Calculated properties

| Compound | Symmetry | System | Functional | Remark | Result |
|---|---|---|---|---|---|
| 3C-SiC | F-43m | vacancy of C next to a vacancy of C, 3C polytype, charge +1, spin 1/2, about Cs symmetry, nucleus: Si with 4 C at 1.88 to 1.90 Å, 3.06 Å from the atom with the most spin, mean of 2 alike | HSE06 hybrid DFT | - | N↑ − N↓ in the atom's Voronoi cell 0.007 electrons; s-projected spin magnetization within the atom's PAW sphere 0.001 electrons; site-projected net spin of p character (PAW sphere) 0.003 electrons; integrated d spin density inside the atomic PAW sphere 0.001 electrons |
| β-Si3N4 | P63/m | Pt on Si's site, charge -1, spin 1/2, about C1 symmetry, nucleus: Si with 4 N at 1.66 to 1.75 Å, 3.18 Å from the atom with the most spin, mean of 2 alike | DD-PBE0 on HSE06 geometries | - | N↑ − N↓ in the atom's Voronoi cell 0.009 electrons |
| gallium phosphide | - | V_P center, charge -2, spin 1/2, about C2 symmetry, nucleus: Ga with 3 P at 2.41 to 2.57 Å and 1 Ga at 2.84 Å, with the most spin, mean of 2 alike | r²SCAN on HSE06 geometries | this charge is never the stable one | N↑ − N↓ in the atom's Voronoi cell 0.154 electrons |
| monoclinic hafnium oxide | - | Hf_i center, charge +3, spin 1/2, about C1 symmetry, nucleus: Hf with 7 O at 2.02 to 2.38 Å and 1 Hf at 2.56 Å, part of the defect and with the most spin | PBEsol on HSE06 geometries | - | N↑ − N↓ in the atom's Voronoi cell 0.315 electrons |
| silicon | - | Ga_Si–V_Si pair, charge -1, spin 1, about C3v symmetry, nucleus: Si with 4 Si at 2.36 to 2.37 Å, 3.98 Å from the atom with the most spin, mean of 3 alike | HSE06 hybrid DFT | - | N↑ − N↓ in the atom's Voronoi cell 0.025 electrons; s-projected spin magnetization within the atom's PAW sphere 0.002 electrons; site-projected net spin of p character (PAW sphere) 0.009 electrons; integrated d spin density inside the atomic PAW sphere 0.001 electrons |
| α-quartz silica | #154 | Mg_Si–F_i pair, charge -2, spin 1/2, about C1 symmetry, nucleus: Si with 4 O at 1.59 to 1.62 Å, 3.25 Å from the atom with the most spin | r²SCAN on HSE06 geometries | - | N↑ − N↓ in the atom's Voronoi cell -0.001 electrons |
| Si2N2O | Cmc21 | vacancy of N, charge +2, spin 1/2, about C1 symmetry, nucleus: Si with 1 O at 1.59 Å and 2 N at 1.68 to 1.69 Å, 3.09 Å from the atom with the most spin | PBEsol on HSE06 geometries | this charge is never the stable one | N↑ − N↓ in the atom's Voronoi cell 0.256 electrons |
| cubic yttrium oxide | #206 | V_Y center, charge +2, spin 3/2, on the Y site with 6 O at a mean 2.28 Å, about C2 symmetry, nucleus: Y with 6 O at 2.18 to 2.62 Å, 4.75 Å from the atom with the most spin, mean of 2 alike | DD-PBE0 on HSE06 geometries | the state is in doubt; the ground state is unsure | N↑ − N↓ in the atom's Voronoi cell -0.001 electrons |